We ran the Wannier-Mott model (on r2SCAN's masses and permittivity) on K2Mg3SiAs4 (space group C222, #21) and found that its Wannier-Mott exciton radius is 11.2 Å and its Wannier-Mott exciton binding energy is 0.099 eV.
We ran the Wannier-Mott model (on r2SCAN's masses and permittivity) on KInS2 (space group I4/mcm) and found that its Wannier-Mott exciton radius is 10.2 Å and its Wannier-Mott exciton binding energy is 0.150 eV.
When Cu2ZnI4 (space group I-42m, #121) is calculated with the Wannier-Mott model (on r2SCAN's masses and permittivity), the Wannier-Mott exciton radius is 14.3 Å and the Wannier-Mott exciton binding energy is 0.098 eV.
When zinc-blende CdTe (space group F-43m) is calculated with the Wannier-Mott model (on r2SCAN's masses and permittivity), the Wannier-Mott exciton radius is 63.3 Å and the Wannier-Mott exciton binding energy is 0.015 eV.
We ran the Wannier-Mott model (on r2SCAN's masses and permittivity) on HgBe2S3 (space group Cmc21, #36) and found that its Wannier-Mott exciton radius is 13.6 Å and its Wannier-Mott exciton binding energy is 0.087 eV.
We ran the Wannier-Mott model (on r2SCAN's masses and permittivity) on cubic perovskite CsSnCl3 and found that its Wannier-Mott exciton radius is 49.8 Å and its Wannier-Mott exciton binding energy is 0.028 eV.
We ran the Wannier-Mott model (on r2SCAN's masses and permittivity) on Ca3Sn4Te7 (space group R-3m, #166) and found that its Wannier-Mott exciton radius is 58.9 Å and its Wannier-Mott exciton binding energy is 0.009 eV.
When ordered In0.5Al0.5As0.25P0.75 (space group Pc, #7) is calculated with the Wannier-Mott model (on r2SCAN's masses and permittivity), the Wannier-Mott exciton radius is 33.7 Å and the Wannier-Mott exciton binding energy is 0.025 eV.
When InAlS3 (space group Cc, #9) is calculated with the Wannier-Mott model (on r2SCAN's masses and permittivity), the Wannier-Mott exciton radius is 5.9 Å and the Wannier-Mott exciton binding energy is 0.230 eV.
We ran the Wannier-Mott model (on r2SCAN's masses and permittivity) on HgIn2Se4 (space group I-42m, #121) and found that its Wannier-Mott exciton radius is 50.0 Å and its Wannier-Mott exciton binding energy is 0.019 eV.
We ran the Wannier-Mott model (on r2SCAN's masses and permittivity) on Ba2PI (space group R-3m, #166) and found that its Wannier-Mott exciton radius is 7.3 Å and its Wannier-Mott exciton binding energy is 0.191 eV.
We ran the Wannier-Mott model (on r2SCAN's masses and permittivity) on HgCdBr4 (space group I-4) and found that its Wannier-Mott exciton radius is 8.8 Å and its Wannier-Mott exciton binding energy is 0.208 eV.
We ran the Wannier-Mott model (on r2SCAN's masses and permittivity) on ordered CuGaTe1.5S0.5 (space group Cm, #8) and found that its Wannier-Mott exciton radius is 68.2 Å and its Wannier-Mott exciton binding energy is 0.010 eV.
When NaCdP (space group Pnma, #62) is calculated with the Wannier-Mott model (on r2SCAN's masses and permittivity), the Wannier-Mott exciton radius is 105.2 Å and the Wannier-Mott exciton binding energy is 0.007 eV.
When Li4ZnAs2 (space group R3m, #160) is calculated with the Wannier-Mott model (on r2SCAN's masses and permittivity), the Wannier-Mott exciton radius is 64.2 Å and the Wannier-Mott exciton binding energy is 0.012 eV.
We ran the Wannier-Mott model (on r2SCAN's masses and permittivity) on filled beta-cristobalite-type CsTaN2 (space group Fd-3m) and found that its Wannier-Mott exciton radius is 13.9 Å and its Wannier-Mott exciton binding energy is 0.091 eV.
We ran the Wannier-Mott model (on r2SCAN's masses and permittivity) on MoAsTe (space group P63/mmc, #194) and found that its Wannier-Mott exciton radius is 22.2 Å and its Wannier-Mott exciton binding energy is 0.019 eV.
We ran the Wannier-Mott model (on r2SCAN's masses and permittivity) on defect chalcopyrite ZnGa2Te4 (space group I-4, #82) and found that its Wannier-Mott exciton radius is 45.8 Å and its Wannier-Mott exciton binding energy is 0.018 eV.
When Zn4SbTe2Br (space group I-4, #82) is calculated with the Wannier-Mott model (on r2SCAN's masses and permittivity), the Wannier-Mott exciton radius is 40.9 Å and the Wannier-Mott exciton binding energy is 0.023 eV.
We ran the Wannier-Mott model (on r2SCAN's masses and permittivity) on 2H-WSeS and found that its Wannier-Mott exciton radius is 16.5 Å and its Wannier-Mott exciton binding energy is 0.041 eV.
When CuInSi2SbAs3 (space group P1) is calculated with the Wannier-Mott model (on r2SCAN's masses and permittivity), the Wannier-Mott exciton radius is 139.6 Å and the Wannier-Mott exciton binding energy is 0.003 eV.
When chalcopyrite CuAlTe2 is calculated with the Wannier-Mott model (on r2SCAN's masses and permittivity), the Wannier-Mott exciton radius is 44.9 Å and the Wannier-Mott exciton binding energy is 0.019 eV.
We ran the Wannier-Mott model (on r2SCAN's masses and permittivity) on Cu2CdGa2Te5 (space group C2) and found that its Wannier-Mott exciton radius is 117.4 Å and its Wannier-Mott exciton binding energy is 0.005 eV.
We ran the Wannier-Mott model (on r2SCAN's masses and permittivity) on Janus SnSeS and found that its Wannier-Mott exciton radius is 10.8 Å and its Wannier-Mott exciton binding energy is 0.085 eV.